Simulation summary

Crystal, System, Functional, Remark, ⁶⁷Zn quadrupole coupling constant (C_Q) [MHz], Electric-field-gradient (EFG) asymmetry η
amorphous form of InGaZnO₄, "Zn atom (neighbours O at 1.98, 1.99 and 2.00 Å; H at 1.60 Å; nearest metal Zn at 2.75 Å; 1.6 Å from the defect) at an O vacancy holding one H (charge -1; as H on metal; the missing O was bonded to 1 Ga and 3 Zn; nearest metals Zn at 1.8 Å, Zn at 1.9 Å, Zn at 2.0 Å, Ga at 3.0 Å and In at 3.3 Å)", LAK on r2SCAN geometries, "such values missed their lab check; a learned potential made the glass; it may ionize in a larger cell; metals trap two of the electrons, and in HSE06 such forms are almost never as stable as charge +1", -19.4, 0.38